formula	system	functional	remark	vacuum level offset ΔE$_{vac}$ (positive polar face minus negative polar face) [eV]	IP − IP_bare (each from the bulk valence band edge and averaged over both faces) [eV]
substrate-free ZrO$_2$ film with a thickness of 8 cation layers, cut parallel to the (101) plane of the polar Pca21 crystal	polar direction c, 37 Å² surface cell with 1 H⁺ attached to the negative face and 1 Cl⁻ to the positive face	r2SCAN+rVV10	not checked against measurements; sensitive to the arrangement of H	1.14	-0.07